GdBi2O4Br [#123], at 600 K | DFT (r2SCAN) | cutoff frequency for 50% of the phonon heat transport 55 1/cm | cutoff frequency for 90% of the phonon heat transport 307 1/cm
Ba4InNbO8 [#65], at 300 K | DFT (r2SCAN) | cutoff frequency for 50% of the phonon heat transport 50 1/cm | cutoff frequency for 90% of the phonon heat transport 217 1/cm
CaCrO(AsO4) [#15], at 300 K | r2SCAN+U | cutoff frequency for 50% of the phonon heat transport 74 1/cm | cutoff frequency for 90% of the phonon heat transport 296 1/cm
β-LuBO3, at 300 K | DFT (r2SCAN) | cutoff frequency for 50% of the phonon heat transport 55 1/cm | cutoff frequency for 90% of the phonon heat transport 145 1/cm
monoclinic GaTe [C2/m], at 600 K | r2SCAN+rVV10 | cutoff frequency for 50% of the phonon heat transport 33 1/cm | cutoff frequency for 90% of the phonon heat transport 74 1/cm
Sr2MgMoO6 double perovskite [#14], at 600 K | DFT (r2SCAN) | cutoff frequency for 50% of the phonon heat transport 98 1/cm | cutoff frequency for 90% of the phonon heat transport 386 1/cm
Cu2HgSnTeS3 [#8], at 300 K | DFT (r2SCAN) | cutoff frequency for 50% of the phonon heat transport 24 1/cm | cutoff frequency for 90% of the phonon heat transport 82 1/cm
CaB6O10 [#14], at 600 K | DFT (r2SCAN) | cutoff frequency for 50% of the phonon heat transport 65 1/cm | cutoff frequency for 90% of the phonon heat transport 662 1/cm
LaAgMgTe3 [#11], at 300 K | r2SCAN+rVV10 | cutoff frequency for 50% of the phonon heat transport 28 1/cm | cutoff frequency for 90% of the phonon heat transport 99 1/cm
Cs2CuMnCl6 [#129], at 300 K | r2SCAN+U+rVV10 | cutoff frequency for 50% of the phonon heat transport 38 1/cm | cutoff frequency for 90% of the phonon heat transport 101 1/cm
BaSn(PO4)2 [P-3], at 300 K | DFT (r2SCAN) | cutoff frequency for 50% of the phonon heat transport 60 1/cm | cutoff frequency for 90% of the phonon heat transport 238 1/cm
Ba2YFeO6 [Fm-3m], at 300 K | r2SCAN+U | cutoff frequency for 50% of the phonon heat transport 75 1/cm | cutoff frequency for 90% of the phonon heat transport 213 1/cm
Sr2Re6S11 [#167], at 300 K | DFT (r2SCAN) | cutoff frequency for 50% of the phonon heat transport 31 1/cm | cutoff frequency for 90% of the phonon heat transport 78 1/cm
RhPS [#198], at 300 K | DFT (r2SCAN) | cutoff frequency for 50% of the phonon heat transport 99 1/cm | cutoff frequency for 90% of the phonon heat transport 186 1/cm
BaSrAgBi [#216], at 300 K | r2SCAN+rVV10 | cutoff frequency for 50% of the phonon heat transport 34 1/cm | cutoff frequency for 90% of the phonon heat transport 87 1/cm
BeZnSn2As4 [#82], at 600 K | DFT (r2SCAN) | cutoff frequency for 50% of the phonon heat transport 46 1/cm | cutoff frequency for 90% of the phonon heat transport 91 1/cm
BaNiMo2O8 [#148], at 600 K | r2SCAN+U | cutoff frequency for 50% of the phonon heat transport 47 1/cm | cutoff frequency for 90% of the phonon heat transport 313 1/cm
YMnAlS4 [#74], at 600 K | DFT (r2SCAN) | cutoff frequency for 50% of the phonon heat transport 44 1/cm | cutoff frequency for 90% of the phonon heat transport 141 1/cm
YSeF [P21/m], at 300 K | DFT (r2SCAN) | cutoff frequency for 50% of the phonon heat transport 42 1/cm | cutoff frequency for 90% of the phonon heat transport 130 1/cm
Cs2Gd6N2Te7 [C2/m], at 300 K | r2SCAN+rVV10 | cutoff frequency for 50% of the phonon heat transport 30 1/cm | cutoff frequency for 90% of the phonon heat transport 134 1/cm
Cu2FeAsO6 [#1], at 300 K | r2SCAN+U | cutoff frequency for 50% of the phonon heat transport 78 1/cm | cutoff frequency for 90% of the phonon heat transport 195 1/cm
Sc2WO6 [#136], at 600 K | DFT (r2SCAN) | cutoff frequency for 50% of the phonon heat transport 77 1/cm | cutoff frequency for 90% of the phonon heat transport 244 1/cm
SrSiO3 [P-1], at 300 K | DFT (r2SCAN) | cutoff frequency for 50% of the phonon heat transport 46 1/cm | cutoff frequency for 90% of the phonon heat transport 133 1/cm
MgSbAsO6 [#163], at 600 K | DFT (r2SCAN) | cutoff frequency for 50% of the phonon heat transport 96 1/cm | cutoff frequency for 90% of the phonon heat transport 283 1/cm